Computed values

LDA predicts that a neutral vacancy (site 3 of 4) in iodine (space group C2) (vs. pure elements, 24 atoms/cell) (remark: doubtful: it includes the strain energy of another functional's geometry) has an energy of formation of 0.94 eV. GGA-PBEsol gives a neutral missing rhodium atom (site 2 of 2) in BaRh2Si9 (space group P-1) (vs. pure elements, 48 atoms/cell) an energy of formation of 4.53 eV. r²SCAN+rVV10 gives a neutral missing iron atom in FeRh2Pt (space group P4/mmm) (vs. pure elements, 32 atoms/cell) an energy of formation of 2.46 eV. GGA-PBEsol predicts that a neutral silicon-on-carbon antisite in Sc2Cr2CSi2 (space group C2/m) (vs. pure elements, 28 atoms/cell) has an energy of formation of 2.33 eV. HSE predicts that a neutral missing sulfur atom (site 2 of 7) in ordered Mg0.5Zn0.5S0.875Se0.125 (space group Pm) (vs. pure elements, 32 atoms/cell) has an energy of formation of 4.11 eV. MS-PBEl predicts that a neutral missing molybdenum atom in MoPt6Pd (space group P4/mmm) (vs. pure elements, 32 atoms/cell) (remark: doubtful: it includes the strain energy of another functional's geometry) has an energy of formation of 1.92 eV. r²SCAN gives a neutral Au vacancy in RhAuCu4 (space group F-43m) (24-atom cell, from the pure elements) an energy of formation of 2.03 eV. SevenNet-l3i5 (machine-learned potential) predicts that a neutral interstitial oxygen atom in Sc4ZrCu (space group P4/mmm) (vs. pure elements, 24 atoms/cell) has an energy of formation of -5.41 eV. r²SCAN+SOC gives a neutral titanium-on-silicon antisite (next to 2 Ir and 7 Ti) in Ti3Ir2Si3 (space group Cmcm) (vs. pure elements, 48 atoms/cell) (remark: doubtful: it includes the strain energy of another functional's geometry) an energy of formation of 2.03 eV. HSE gives a neutral missing nitrogen atom (site 2 of 3) in MgTi4N5 (space group Immm) (vs. pure elements, 50 atoms/cell) (remark: doubtful: it includes the strain energy of another functional's geometry) an energy of formation of 2.99 eV. r²SCAN+SOC predicts that a neutral Zr vacancy (site 2 of 2) in Zr4InC2Se (space group P-6m2) (32-atom cell, from the pure elements) has an energy of formation of 5.36 eV. rev-vdW-DF2 predicts that a neutral missing nitrogen atom in TaMo2CN2 (space group P-6m2) (vs. pure elements, 24 atoms/cell) (remark: doubtful: it includes the strain energy of another functional's geometry) has an energy of formation of 3.87 eV. OFR2 gives a neutral missing gold atom in CaAu (space group Cmcm) (supercell of 24 atoms, under gold-rich conditions) (remark: doubtful: it includes the strain energy of another functional's geometry) an energy of formation of 1.56 eV. vdW-DF2 predicts that a neutral interstitial oxygen atom in La6RhZn2 (space group P-62m) (vs. pure elements, 27 atoms/cell) (remark: doubtful: it includes the strain energy of another functional's geometry) has an energy of formation of -5.02 eV. HSE predicts that a neutral missing silicon atom (next to 3 Si) in Sn3Si4C3 (space group Cm) (vs. pure elements, 30 atoms/cell) (remark: doubtful: it includes the strain energy of another functional's geometry) has an energy of formation of 1.55 eV. AM05 gives a neutral gallium-on-indium antisite (site 3 of 3) in ordered In0.375Ga0.625Sb (space group Pmm2) (vs. pure elements, 32 atoms/cell) (remark: doubtful: it includes the strain energy of another functional's geometry) an energy of formation of -0.17 eV.